Calculated properties

PbBeGeO4 (Cm) / DFT (r2SCAN) / static dielectric constant 17.1
YSc2Zr2Si3 (Cmcm) / DFT (r2SCAN) / root-mean-square Fermi velocity 2.36 10⁵ m/s
Ti5Ru4Cu4 (I4/mmm) / DFT (r2SCAN) / spin polarisation of the current, negative for the minority spin 0.0 % / lowest plasma frequency of any direction 1.02 eV / highest plasma frequency of any direction 3.71 eV / resistivity times mean free path 21.0 10⁻¹⁶ Ω m² / resistivity times mean free path, along the best axis 14.7 10⁻¹⁶ Ω m² / resistivity times mean free path, along the worst axis 155.6 10⁻¹⁶ Ω m²
PbRu(CN)4 (P21) / r²SCAN+rVV10 / volume 19.9 Å³ per atom
CsCl-type VTc / phonons alone in r²SCAN, at 300 K / mean free path of electrons at 300 K 24.7 nm
LiReO4 (I41/a) / DFT (r2SCAN) / formation energy -1.93 eV per atom [expt.: LiReO4 (phase not stated): formation enthalpy = -253.4 kcal/mol (298 K)]
RbFeS2 (C2/c) / r²SCAN+rVV10 / volume 26.1 Å³ per atom
W2TcAlSi5 (I4mm) / DFT (r2SCAN) / volume 13.4 Å³ per atom
LiCl3 (Pnma) / DFT (r2SCAN) / theoretical least direct gap 2.57 eV
Ca6SiN2Se (Cmmm) / DFT (r2SCAN) / formation energy -1.17 eV per atom
LiSCN (R3m) / hybrid DFT (HSE06) / net magnetic moment 0.00 μB per atom
CuGa2O4 (Cmmm) / DFT (r2SCAN) (remark: the magnetic order is undecided) / net magnetic moment 0.15 μB per atom
MoSeS (P-3m1), temperature: 300, bands: hse06, carriers: holes, doping: 19 / r²SCAN's bands fitted to HSE06's (with spin-orbit coupling) / band gap of the bands used, in HSE06 with spin-orbit coupling 1.00 eV
IrSiAs3 (P21) / DFT (r2SCAN) / net magnetic moment 0.00 μB per atom
Fr2PoO3 (P21/c), temperature: 300 / DFT (r2SCAN) / lattice thermal conductivity along c at 300 K by the Boltzmann equation in r2SCAN 0.59 W/(m K)
TcRuOs7C (P3m1) / DFT (r2SCAN) / volume 13.1 Å³ per atom